Computed values

* a 2-atom Mn cluster on monolayer 1T-PtSe2, unreacted with the surface: r2SCAN+rVV10 (remark: this method missed its lab check; rests on an intact structure that is metastable against reacting with the surface; the heaped form may be barely stable, or a saddle; its magnetic state differs between methods; the flat form isn't level) heaped or upright minus flat-lying energy difference 1.76 eV
* OH-terminated 4H-SiC(0001) with one OH per surface Si, reaction O-H* + ZnEt2 → O-ZnEt* + C2H6 (first ligand exchange), 0.98 nm² supercell: HSE06-D3(BJ)//r2SCAN+rVV10 with a CCSD(T) cluster correction (remark: not checked against measurements; on the hexagonally stacked one of this polytype's two terraces) reactant adsorption energy (negative if bound) -0.56 eV, final-state energy with the by-product desorbed, referenced to the isolated reactants -1.91 eV, E(adsorbed products before desorption) − E(separated reactants) -2.18 eV, desorption energy of the gas-phase product 0.27 eV
* amorphous indium zinc oxide with an atomic In:Zn ratio of 1:3, Zn atom (bonded to 4 O; 2.75 Å from the defect) (the lower in coupling of 2 such) at interstitial H (charge -1; as a hydroxyl; nearest metals Zn at 2.4 Å, Zn at 2.4 Å, Zn at 2.7 Å, Zn at 2.8 Å and Zn at 2.9 Å): r²SCAN (remark: such values missed their lab check; a learned potential made the glass; it may ionize in a larger cell; metals trap two of the electrons, and in HSE06 such forms are almost never as stable as charge +1; includes a lasting rearrangement of the glass) C_Q (e²qQ/h) of ⁶⁷Zn 15.6 MHz, quadrupolar asymmetry parameter ηQ 0.43
* reaction Ru(C2H5)Cp(CO)2* → Ru(C2H4)Cp(CO)2* + H* on Ru(10-15) precovered with 8.9 O per nm², surface cell area 1.69 nm²: harmonic transition-state theory on optB88-vdW//rev-vdW-DF2 (remark: the same calculation in rev-vdW-DF2 missed its lab check on clean surfaces' barriers; the layer has a lower arrangement that the search missed; the layer rearranges into a higher form than its reference, and a lower one may exist; the search may have missed a lower arrangement of the layer; may be too fast, as any rise to the separated fragments isn't counted; further bonds break past the saddle) log10 of the reactive sticking probability at 300 °C, assuming no blocking by the layer -1.5
* Ga2O3 (amorphous), reaction Ga-O + NH3 → Ga-NH2 + H-O of one molecule with one Ga-O bond, arithmetic mean across 3 typical bonds: r2SCAN on r2SCAN+rVV10 geometries (remark: the same calculation in r2SCAN+rVV10 missed its lab check on reaction energies; a learned potential made the glass; the search is unsure in glasses with a metal; at some sites the attacked bond doesn't fully break; at some sites it includes a lasting rearrangement of the glass) reaction energy relative to the gas-phase molecule and the pristine glass (negative = exothermic) 1.33 eV
* bixbyite In2O3 (Ia-3), P on O's site, charge +3, P relaxed off the site, like an interstitial beside a vacancy: r²SCAN off-center displacement of P 1.74 Å
* α-cristobalite SiO2(101) with a single-silanol density of 4.9 nm⁻², band of the antisymmetric N-C stretch of CH3 bonded to N (mixed with the rock of CH3 bonded to N; 3 modes per cell) at the reacting site before the step O-Mo(NMe2)3* → O-MoH(NMe2)2* + MeN=CH2 (earlier: Mo(NMe2)4 binds at O-H and loses NMe2 as HNMe2), cell area 1.6 nm²: r2SCAN+rVV10 (remark: such values missed their lab check in r2SCAN+rVV10) harmonic frequency ω of the band's lowest-frequency mode 1151 1/cm, highest harmonic frequency in the band 1176 1/cm
* Zr in place of one Si atom 5.0 Å below the Ni/Si-terminated NiSi(010) surface, axes b < a < c: r2SCAN+rVV10 on rescaled rev-vdW-DF2 geometries (remark: the same calculation in rev-vdW-DF2 missed its lab check on pure metals) substitution energy of Zr for Si relative to bulk Zr and bulk Si 0.98 eV
* the aqueous cleavage of the Ge-O bond of Ge(SiH3)3-OH (a cluster model of SiGe) by H3PO4, 3 further explicit waters, etchant at 1 mol/L, direct path with no adduct: B3LYP-D4/C-PCM (remark: this method missed its lab check) increase in Gibbs energy at 25 °C across the pair of points setting the barrier in ωB97M-V 52.2 kJ mol⁻¹
* zinc-blende Si0.5Ge0.5 (No. 216), (V_Si + Sn_Ge) complex, an ordered alloy, charge 0, spin 1, about C3v symmetry, nucleus: Ge with 4 Si at 2.40 to 2.44 Å, 4.04 Å from the atom with the most spin, mean of 3 alike: DD-PBE0 on HSE06 geometries (remark: the ground state is unsure; probably depends on the cell's size) net spin within the atom's Voronoi cell 0.019 electrons
* w-aluminum nitride, (Ti_Al + Ga_Al) complex, charge 0, spin 1/2, about C1 symmetry, nucleus: Al with 4 N at 1.88 to 1.90 Å, 3.03 Å from the atom with the most spin: DD-PBE0 on HSE06 geometries (remark: the isotropic part lacks core polarization) ²⁷Al isotropic hyperfine coupling constant 20.5 MHz, axial part b of the aluminum-27 hyperfine interaction (A∥ = A_iso + 2b) 0.87 MHz
* amorphous indium zinc oxide with an atomic In:Zn ratio of 1:5, Zn atom (bonded to 5 O at 1.97 to 2.33 Å), defect-free, melt-quenched sample 3: LAK on r2SCAN geometries (remark: such values missed their lab check; a learned potential made the glass) C_Q (e²qQ/h) of ⁶⁷Zn 33.2 MHz
* tantalum monocarbide (TaC) (No. 225), unsupported Ø 1.27 nm nanowire with [110] axial orientation, made, 36 atoms/cell, cell formula Ta18C18, 300 K, I ∥ wire axis: PBEsol on rescaled r2SCAN geometries (remark: not checked against measurements; functionals differ widely on its moments; its moments gain little, and may vanish with more k-points) ballistic conductance at E − EF = -0.2 eV 8.49 G₀, ballistic conductance at E − EF = -0.1 eV 8.66 G₀, ballistic conductance at E − EF = +0.1 eV 5.84 G₀, ballistic conductance at E − EF = +0.2 eV 6.63 G₀
* bare rutile TiO2(110), ordered monolayer of the carboxylic acid C11H5F17O2 (R-COOH → RCOO* + H*, R = 1H,1H,2H,2H-perfluorodecyl, H* on a surface anion), 3.49 molecules per nm², 2 per cell: BEEF-vdW on rev-vdW-DF2 geometries (remark: not checked against measurements; sensitive to the slab's thickness; protons moved, so the layer isn't quite the equation's product) energy change per molecule on reaction of the gas with the uncoated surface (negative if energy is released) -2.00 eV
* a 3-atom Ta cluster on β-Si3N4(10-10) with 4.5 NH2 and 4.5 NH per nm², lowest form found, unreacted with the surface: r2SCAN+rVV10 (remark: this method missed its lab check; may include a change of the surface itself; rests on an intact structure that is metastable against reacting with the surface; the flat form isn't level) energy cost of splitting off one atom as an isolated adatom 4.58 eV
* aluminium fluoride (AlF3), primary Al recoil, 176-atom α-AlF3 supercell at 0 K, 6-fold F-coordinated recoil atom, v ∥ [0.3 0.7 -1 0.59], 9° to the nearest bond, b = 0.3 Å for the F atom 1.8 Å ahead, one trajectory, T_recoil = 67.5 eV: PBEsol on r2SCAN geometries (remark: not checked against measurements) highest potential energy of any trajectory frame, referenced to the ideal crystal 44.11 eV
* amorphous InGaZnO4 with 6.9 OH per nm², Cl atom (in Cl4Ta; bonded to Ta; accepting an H bond from O; one of 2 alike) of reacted TaCl5 (split into Cl4Ta (on In and O) and Cl (on Ga)), coverage 0.86 per nm²: PBEsol ΔSCF on r2SCAN+rVV10 geometries (remark: not checked against measurements; one small patch, and a learned potential made the glass; the surface is metastable, as it has a lower form; other products may be lower) Cl 2p3/2 core-electron binding-energy shift relative to molecular TaCl5 in the gas phase, Cl bound to Ta, mean over 5 atoms -2.48 eV
* clean Ge(111)-2×2 with adatoms, reaction SiHCl3(g) → SiCl3* + H* (dissociative adsorption; SiCl3 goes to the Ge rest atom and H to the Ge adatom) at an adatom and the nearest rest atom (bare Ge and bare Ge), 1.66 nm² cell: rev-vdW-DF2//r2SCAN+rVV10 (remark: not checked against measurements) adsorption energy before reaction (negative if bound) -0.39 eV, reaction energy with the separated reactants as the zero of energy, to the product -0.18 eV, E_rxn at the most stable site found (product vs. separated reactants) -0.65 eV
* clean Pd(111) surface, surface Pd atom (bonded to 9 Pd, and to Si of the adsorbate; level with the adsorbate-free surface's top heavy atom) beside the adsorbed product of the step SiH4 → SiH3* + H*, θ = 0.95 nm⁻²: r2SCAN on r2SCAN+rVV10 geometries (remark: the product may have lower forms) ground-state partial charge on Pd from Bader analysis -0.38 e, Bader charge of Pd with the core hole (hole charge included) -0.11 e
* amorphous indium gallium oxide with an atomic In:Ga ratio of 1:2, O atom (neighbours Ga at 2.11 Å (which has 5 O), In at 2.18 Å (6 O), In at 2.18 Å (6 O), In at 2.31 Å (5 O)), melt-quench model no. 2, without defects, 1 eV smearing, energy calibration from the experimental ZnO peak position: LAK with a full core hole on r2SCAN geometries (remark: not checked against measurements; a learned potential made the glass) σ_peak (O K-edge absorption, 1st of 3 peaks) 0.87 Mb, cross section at the 2nd of 3 maxima in the O K-edge NEXAFS 0.83 Mb, σ_abs at the 3rd of 3 O K-edge peaks 0.30 Mb
* a single Cu adatom on Al(111) under 1.5% of biaxial tension: r2SCAN+rVV10 (remark: not checked against measurements) adatom migration barrier for hopping in the most favorable direction 0.031 eV, energy barrier for the exchange mechanism with a surface atom 0.473 eV
* second transition state of F⁻ attack on the SiO2 model cluster Si(OSiH3)(OH)2-OSiH3 in aqueous solution (Si–O cleavage pathway), 1 further explicit water, etchant at 1 mol/L, associative path; at this point: Si-O breaks: ωB97M-V/SMD//B3LYP-D4 Wiberg bond order between the central Si and the leaving O 0.20, IAO-derived charge of the silicon center 1.95 e, leaving O atom charge (IAO) -1.07 e
* the reaction Cu(vtms)* → Cu* + vtms* on Al/Cu-terminated η2-CuAl(001) (axes b < c < a), vtms: vinyltrimethylsilane, SiC5H12: optB88-vdW//rev-vdW-DF2 (remark: the same calculation in rev-vdW-DF2 missed its lab check; DFT didn't follow the whole path) energy barrier for the surface reaction from the adsorbed initial state 0.36 eV
* tantalum metal (Ta) (No. 229), nickel atoms randomly occupying tantalum lattice sites, N_defects/N_sites = 3.0/100: PBEsol electronic density of states at the Fermi energy, N(EF) 1.2 states/(eV atom)